Relaxed structures from a DFT study of the P vacancy at the P core of the 30° Shockley partial in InP (F-43m)

They can include metastable forms and reference structures, such as a clean host or a free molecule. Learned potentials proposed many of the starting structures, and made any amorphous part.

The defect in the dipole's cell (In288P287, net moment 1 μB), relaxed in r2SCAN:
575
Lattice="22.3452 -20.4671 0.9988 21.172 20.4671 -0.9253 0 0 16.707" pbc="T T T"
P 13.009 9.781 -0.417
In 15.435 10.622 -0.282
In 29.917 10.693 -0.318
P 15.471 13.187 -0.254
P 17.89 6.384 -0.24
P 25.147 6.383 -0.191
In 20.308 7.226 -0.195
In 27.549 7.244 -0.247
P 20.288 9.783 -0.207
P 27.525 9.8 -0.24
In 22.702 10.634 -0.195
P 22.714 13.19 -0.151
In 17.896 14.037 -0.169
In 25.123 14.049 -0.177
In 25.212 3.827 -0.137
P 17.973 16.597 -0.074
P 25.163 16.601 -0.091
In 15.831 0.428 0.008
In 20.403 17.464 -0.045
In 27.997 -2.988 0.23
In 13.491 -3.007 0.28
P 32.971 -3.747 0.371
In 32.948 -6.337 0.48
In 11.136 -6.34 0.592
P 8.746 -7.232 0.657
P 11.103 -3.795 0.714
In 6.39 -2.99 0.767
In 35.416 -2.963 0.84
P 6.625 -0.451 0.959
P 42.973 -0.444 1.111
In 4.246 0.424 1.056
In 40.584 0.427 1.17
P 35.659 -0.415 1.27
P 4.448 2.977 1.259
In 6.921 3.731 1.356
P 6.944 6.316 1.437
In 35.962 3.923 1.515
P 11.773 2.813 1.645
P 35.972 6.466 1.564
In 9.364 7.178 1.595
In 11.793 0.214 1.726
P 33.546 3.16 1.722
P 14.207 6.306 1.738
In 31.141 7.31 1.712
P 31.13 9.852 1.748
In 11.794 10.653 1.653
In 14.219 3.719 1.804
P 28.761 6.401 1.837
In 16.631 7.184 1.836
P 16.64 9.753 1.816
P 19.172 2.972 1.934
In 28.808 3.846 1.888
P 21.522 6.375 1.899
In 23.932 7.229 1.896
P 23.909 9.785 1.891
In 19.061 10.612 1.879
In 26.316 10.648 1.854
P 19.09 13.176 1.921
P 26.32 13.203 1.901
In 21.508 14.035 1.945
P 31.307 -0.449 2.049
P 26.421 2.971 1.957
In 21.584 3.819 1.959
P 21.573 16.594 2.04
In 23.992 17.458 2.021
P 24.174 -0.445 2.099
In 19.325 0.422 2.112
In 26.568 0.418 2.071
P 21.927 -3.839 2.247
P 16.927 -0.432 2.151
In 33.546 0.68 2.154
P 19.543 -17.481 2.299
In 21.958 -16.623 2.254
P 22.014 -14.064 2.338
In 24.435 -13.22 2.342
In 21.995 -6.394 2.33
In 17.078 -2.984 2.277
In 24.339 -2.998 2.26
In 17.212 -13.178 2.4
P 24.451 -10.658 2.369
P 17.204 -10.629 2.43
In 19.614 -9.788 2.374
In 26.875 -9.823 2.413
P 26.862 -7.258 2.378
P 19.583 -7.235 2.35
In 14.745 -6.377 2.45
P 14.683 -3.829 2.389
P 29.239 -3.84 2.354
In 31.664 -2.98 2.411
P 31.729 -10.705 2.549
In 29.282 -6.406 2.453
In 12.365 -9.77 2.578
P 12.345 -7.222 2.637
P 34.164 -7.232 2.595
In 9.828 -2.591 2.727
In 7.551 -6.384 2.754
In 36.6 -6.416 2.822
P 7.563 -3.838 2.843
P 36.662 -3.849 2.913
In 39.113 -3.016 3.018
In 8.149 0.069 3.022
P 3.006 -0.452 3.106
P 39.373 -0.462 3.239
In 0.619 0.428 3.16
In 37.006 0.415 3.33
P 8.175 2.729 3.406
P 37.115 2.984 3.57
In 10.561 3.673 3.716
P 10.583 6.267 3.698
In 34.773 7.297 3.67
In 32.343 4.012 3.813
P 32.344 6.531 3.805
In 12.993 7.179 3.809
P 13.003 9.761 3.758
P 15.482 2.938 3.932
P 17.868 6.351 3.936
In 27.546 7.245 3.927
P 27.52 9.796 3.933
In 15.425 10.619 3.893
In 29.919 10.668 3.851
P 15.455 13.188 3.924
P 30.014 2.988 3.973
In 17.913 3.789 4.001
In 25.205 3.824 4.037
P 25.146 6.378 3.982
In 20.288 7.205 3.979
P 20.276 9.765 3.969
In 22.691 10.621 3.981
P 22.705 13.178 4.026
In 17.882 14.032 4.01
In 25.115 14.037 4.001
P 13.029 -0.448 4.124
In 15.51 0.382 4.135
In 30.094 0.423 4.131
P 22.807 2.965 4.054
P 17.947 16.594 4.114
P 25.156 16.592 4.101
In 20.373 17.46 4.134
P 27.729 -0.457 4.197
P 20.572 -0.443 4.181
In 22.963 0.414 4.176
P 23.146 -17.481 4.341
In 25.576 -16.631 4.342
In 20.709 -2.995 4.328
In 18.347 -16.616 4.398
P 25.638 -14.07 4.432
In 20.807 -13.207 4.43
P 23.209 -7.247 4.427
In 18.374 -6.391 4.442
P 25.566 -3.853 4.368
P 18.308 -3.84 4.359
In 13.415 -2.963 4.449
In 27.982 -3.004 4.416
P 18.394 -14.057 4.477
In 28.073 -13.244 4.496
P 28.095 -10.674 4.512
P 20.815 -10.648 4.461
In 15.999 -9.787 4.528
In 23.232 -9.805 4.452
P 15.971 -7.24 4.515
In 25.629 -6.412 4.454
P 13.592 -10.63 4.631
In 30.52 -9.819 4.617
P 30.53 -7.239 4.561
P 32.986 -3.755 4.554
In 11.091 -6.322 4.696
In 32.951 -6.347 4.658
P 11.007 -3.746 4.73
P 8.724 -7.254 4.828
In 6.391 -3.018 4.968
In 35.446 -2.998 5.004
P 6.664 -0.47 5.092
In 4.26 0.42 5.172
P 42.895 -0.446 5.292
In 33.551 0.673 5.314
P 35.791 -0.462 5.419
In 40.509 0.43 5.37
P 4.452 2.971 5.421
In 6.921 3.735 5.45
P 6.944 6.319 5.571
In 35.968 3.92 5.674
P 35.972 6.462 5.747
In 9.366 7.172 5.757
In 11.794 10.65 5.827
P 11.829 2.865 5.886
P 33.561 3.137 5.858
P 14.223 6.344 5.925
In 31.133 7.309 5.916
P 31.126 9.846 5.93
In 14.253 3.775 6.004
In 28.793 3.847 6.049
P 28.752 6.4 6.011
In 16.648 7.202 6.013
P 16.645 9.767 5.989
In 26.304 10.616 6.032
P 19.171 2.965 6.101
P 26.409 2.967 6.131
In 21.583 3.809 6.132
P 21.517 6.365 6.072
In 23.927 7.214 6.07
P 23.896 9.768 6.067
In 19.066 10.617 6.055
P 19.09 13.178 6.095
P 26.292 13.166 6.082
In 21.506 14.037 6.119
P 16.903 -0.44 6.189
P 31.428 -0.407 6.196
In 19.309 0.412 6.22
P 21.56 16.595 6.212
In 23.97 17.472 6.193
P 24.146 -0.453 6.287
In 26.53 0.415 6.273
In 21.938 -16.619 6.432
P 21.921 -3.844 6.431
In 17.075 -2.985 6.426
In 24.332 -3.004 6.44
In 12.056 0.346 6.415
P 19.521 -17.48 6.48
P 22.004 -14.06 6.514
In 24.424 -13.21 6.515
P 24.447 -10.651 6.544
P 19.58 -7.238 6.534
In 21.992 -6.399 6.511
P 14.686 -3.852 6.496
P 29.253 -3.826 6.529
In 17.211 -13.18 6.578
P 17.2 -10.63 6.613
In 19.611 -9.792 6.555
In 26.873 -9.815 6.588
P 26.865 -7.25 6.554
In 14.745 -6.402 6.597
In 29.288 -6.395 6.63
In 31.678 -2.947 6.583
P 31.729 -10.711 6.719
In 12.369 -9.803 6.719
P 12.345 -7.259 6.719
P 34.162 -7.236 6.774
In 7.521 -6.457 6.94
In 36.593 -6.408 7.008
P 7.519 -3.921 7.043
In 9.923 -3.121 6.965
P 36.643 -3.84 7.117
In 39.088 -2.997 7.205
P 2.985 -0.434 7.231
In 0.599 0.432 7.299
In 7.651 0.408 7.281
P 39.283 -0.436 7.443
In 36.895 0.473 7.583
P 8.091 2.933 7.599
P 9.915 -0.643 7.739
P 37.09 3.024 7.763
In 10.562 3.721 7.909
P 10.574 6.307 7.882
In 34.76 7.3 7.856
P 13.006 9.781 7.937
In 32.348 3.916 7.978
P 32.352 6.464 7.973
In 12.993 7.204 7.991
In 29.907 10.644 8.035
P 15.552 2.968 8.11
P 29.99 3.003 8.139
P 17.893 6.382 8.113
In 27.542 7.223 8.112
P 20.284 9.778 8.146
P 27.512 9.774 8.113
In 15.432 10.626 8.069
P 15.464 13.193 8.098
In 30.157 0.46 8.249
P 22.804 2.961 8.232
In 17.961 3.828 8.178
In 25.207 3.816 8.221
P 25.139 6.369 8.161
In 20.31 7.221 8.157
In 22.697 10.625 8.159
P 22.698 13.181 8.204
In 17.89 14.04 8.184
In 25.105 14.033 8.178
P 20.518 -0.437 8.345
P 27.775 -0.443 8.346
In 15.839 0.428 8.322
P 17.958 16.601 8.28
P 25.127 16.586 8.269
In 20.384 17.468 8.314
P 13.499 -0.492 8.363
In 22.923 0.407 8.356
P 23.141 -17.478 8.508
In 25.57 -16.622 8.504
P 18.285 -3.832 8.529
P 25.571 -3.847 8.544
In 20.691 -2.988 8.502
In 18.333 -16.611 8.582
P 25.635 -14.064 8.598
In 20.803 -13.205 8.611
P 20.816 -10.647 8.64
In 23.232 -9.804 8.631
P 23.212 -7.246 8.605
In 18.357 -6.387 8.617
In 25.631 -6.406 8.63
In 13.541 -3.04 8.62
In 27.987 -2.99 8.588
P 18.39 -14.053 8.658
In 28.074 -13.253 8.651
P 28.096 -10.68 8.679
In 15.983 -9.787 8.708
P 15.949 -7.234 8.691
P 30.529 -7.24 8.736
P 32.977 -3.751 8.73
P 13.569 -10.615 8.818
In 30.519 -9.819 8.787
In 32.948 -6.338 8.833
In 11.176 -6.561 8.872
P 11.226 -4.05 8.899
P 8.738 -7.287 9.004
In 6.348 -3.017 9.132
In 35.419 -2.931 9.2
P 6.387 -0.457 9.292
In 4.059 0.462 9.381
P 42.939 -0.439 9.47
In 40.546 0.427 9.52
P 35.618 -0.392 9.622
P 4.411 2.999 9.606
In 6.868 3.823 9.666
P 6.925 6.382 9.769
In 35.925 3.913 9.883
P 35.963 6.463 9.933
In 9.363 7.202 9.943
P 9.979 -0.629 9.983
P 11.901 2.932 10.03
In 11.796 10.667 10.006
P 33.524 3.133 10.055
P 14.249 6.385 10.097
In 31.143 7.295 10.074
P 31.132 9.836 10.107
In 14.311 3.827 10.167
P 28.761 6.388 10.194
In 16.672 7.23 10.191
P 16.657 9.79 10.168
P 23.908 9.78 10.245
In 19.078 10.634 10.233
In 26.315 10.633 10.209
P 26.313 13.186 10.25
P 19.189 2.975 10.286
P 26.422 2.966 10.313
In 21.598 3.821 10.314
In 28.816 3.832 10.258
P 21.529 6.376 10.253
In 23.938 7.225 10.252
P 19.095 13.194 10.275
In 21.512 14.047 10.302
P 31.27 -0.454 10.351
P 24.164 -0.447 10.448
In 12.263 0.417 10.378
In 19.353 0.424 10.448
In 26.562 0.412 10.428
P 21.57 16.605 10.396
In 23.986 17.472 10.383
P 16.959 -0.43 10.469
In 21.938 -16.62 10.606
P 21.918 -3.839 10.6
In 17.102 -2.982 10.629
In 24.332 -3 10.614
P 19.524 -17.481 10.652
P 22.007 -14.062 10.69
In 24.427 -13.216 10.694
P 24.446 -10.656 10.721
In 19.608 -9.79 10.731
P 26.857 -7.259 10.729
P 19.576 -7.235 10.706
In 21.989 -6.395 10.685
P 14.713 -3.85 10.734
P 29.23 -3.846 10.706
In 33.513 0.665 10.686
In 17.202 -13.182 10.759
P 17.196 -10.63 10.788
In 26.871 -9.822 10.759
In 14.75 -6.401 10.797
In 29.277 -6.407 10.804
In 31.647 -2.96 10.752
P 31.729 -10.687 10.898
In 12.374 -9.801 10.946
P 34.165 -7.221 10.949
In 9.974 -3.081 10.878
P 12.355 -7.257 11
In 7.543 -6.427 11.1
In 36.599 -6.401 11.176
P 7.571 -3.88 11.166
In 7.838 0.425 11.2
P 36.66 -3.838 11.27
In 39.109 -3.006 11.378
P 2.972 -0.437 11.492
In 0.586 0.433 11.529
P 39.374 -0.456 11.604
In 36.987 0.386 11.698
P 8.149 2.934 11.734
P 37.1 2.97 11.927
P 10.589 6.324 12.049
In 34.767 7.313 12.043
In 10.61 3.741 12.063
P 13.011 9.792 12.113
In 32.377 3.999 12.173
P 32.346 6.526 12.167
In 13.006 7.217 12.167
In 15.436 10.639 12.247
In 29.928 10.675 12.207
P 15.545 2.981 12.289
P 30.037 2.972 12.33
P 17.897 6.383 12.29
P 25.155 6.381 12.339
In 20.314 7.229 12.335
In 27.557 7.246 12.285
P 20.295 9.787 12.322
P 27.529 9.8 12.289
In 22.709 10.641 12.336
P 15.462 13.205 12.276
P 22.817 2.969 12.413
In 17.964 3.825 12.359
In 25.217 3.825 12.397
P 22.727 13.199 12.378
In 17.889 14.045 12.367
In 25.139 14.062 12.353
P 25.211 16.62 12.436
P 20.58 -0.436 12.537
In 15.707 0.435 12.525
In 22.975 0.416 12.536
In 30.119 0.393 12.478
P 17.954 16.604 12.47
In 20.38 17.467 12.496
P 27.732 -0.455 12.552
P 13.301 -0.444 12.555
P 23.13 -17.475 12.691
In 25.555 -16.617 12.699
P 25.561 -3.855 12.722
P 18.308 -3.835 12.722
In 20.711 -2.988 12.687
In 18.325 -16.621 12.754
P 18.392 -14.06 12.832
P 25.632 -14.059 12.787
In 20.805 -13.209 12.788
In 28.059 -13.215 12.85
P 20.815 -10.649 12.816
In 23.232 -9.807 12.809
P 23.207 -7.247 12.781
In 18.37 -6.388 12.8
In 25.629 -6.415 12.809
In 13.478 -2.993 12.801
In 27.977 -3.001 12.768
P 28.094 -10.652 12.863
In 15.995 -9.785 12.889
P 15.965 -7.237 12.879
P 30.534 -7.227 12.912
P 32.99 -3.732 12.898
P 13.584 -10.609 13.024
In 30.521 -9.803 12.969
In 32.953 -6.321 13.009
In 11.118 -6.319 13.065
P 11.062 -3.738 13.092
P 8.743 -7.243 13.179
In 6.459 -2.98 13.299
In 35.457 -2.974 13.369
P 6.763 -0.428 13.399
In 4.325 0.421 13.52
In 33.592 0.658 13.499
P 42.913 -0.441 13.68
In 40.522 0.429 13.736
P 35.837 -0.469 13.827
P 4.45 2.981 13.764
In 6.889 3.811 13.815
P 6.938 6.376 13.93
In 35.957 3.916 14.03
P 35.979 6.462 14.105
In 9.369 7.204 14.114
P 11.873 2.936 14.208
P 33.572 3.108 14.228
In 11.797 10.667 14.183
In 14.289 3.816 14.346
P 14.245 6.379 14.276
In 31.144 7.321 14.273
P 16.659 9.788 14.342
P 31.129 9.864 14.293
In 28.817 3.843 14.396
P 21.53 6.381 14.43
P 28.764 6.402 14.369
In 16.667 7.227 14.364
In 23.94 7.232 14.425
P 23.914 9.788 14.421
In 19.08 10.633 14.408
In 26.322 10.647 14.385
P 19.106 13.193 14.447
P 26.327 13.201 14.432
P 19.188 2.977 14.467
P 26.425 2.972 14.491
In 21.597 3.824 14.491
In 21.524 14.051 14.472
In 24.015 17.482 14.537
P 16.964 -0.431 14.602
P 31.475 -0.383 14.556
In 12.112 0.407 14.644
In 19.356 0.425 14.601
In 26.552 0.417 14.634
P 21.596 16.609 14.56
P 24.16 -0.445 14.651
P 19.523 -17.479 14.831
In 21.94 -16.62 14.792
P 21.924 -3.838 14.789
In 17.08 -2.982 14.797
In 24.336 -2.999 14.796
P 22.009 -14.061 14.871
In 17.213 -13.177 14.933
In 24.429 -13.212 14.88
P 24.452 -10.651 14.901
In 19.614 -9.788 14.91
P 26.869 -7.251 14.91
P 19.581 -7.233 14.89
In 21.993 -6.394 14.866
P 14.687 -3.847 14.886
P 29.257 -3.823 14.878
In 31.676 -2.915 14.921
P 17.203 -10.626 14.971
In 26.878 -9.817 14.953
In 14.743 -6.392 14.965
In 29.29 -6.39 14.982
P 31.731 -10.685 15.074
In 12.355 -9.73 15.107
P 34.164 -7.221 15.126
P 12.318 -7.169 15.151
In 7.556 -6.393 15.286
In 9.978 -2.919 15.325
In 36.6 -6.41 15.365
P 7.594 -3.851 15.378
P 36.654 -3.847 15.472
In 39.096 -2.996 15.564
P 3.088 -0.428 15.61
In 7.862 0.426 15.602
In 0.678 0.426 15.667
P 39.32 -0.442 15.82
In 36.94 0.47 15.929
P 8.092 2.972 15.919
P 10.168 -0.466 15.994
P 37.108 3.021 16.112
In 10.548 3.736 16.226
P 10.578 6.32 16.226
In 34.762 7.315 16.2
In 32.367 3.916 16.312
P 32.36 6.467 16.334
In 12.994 7.203 16.344
P 15.541 2.965 16.463
P 30.008 3.007 16.501
In 17.949 3.831 16.535
In 30.199 0.464 16.594
P 22.81 2.968 16.591
P 13.495 -0.476 16.673
P 20.531 -0.432 16.728
P 27.81 -0.437 16.714
In 22.934 0.413 16.72
P 23.162 -17.48 16.862
In 18.347 -16.611 16.936
In 25.594 -16.637 16.87
P 18.288 -3.829 16.896
P 25.58 -3.843 16.898
In 20.694 -2.984 16.862
P 18.399 -14.053 17.01
P 25.647 -14.075 16.96
In 28.085 -13.265 17.04
In 20.811 -13.204 16.966
P 28.1 -10.688 17.047
P 20.823 -10.646 16.993
In 23.238 -9.802 16.987
P 23.218 -7.243 16.958
In 18.359 -6.384 16.975
In 25.637 -6.403 16.985
In 15.986 -9.776 17.064
In 30.52 -9.818 17.149
P 15.95 -7.225 17.056
P 30.529 -7.238 17.091
P 13.57 -10.598 17.172
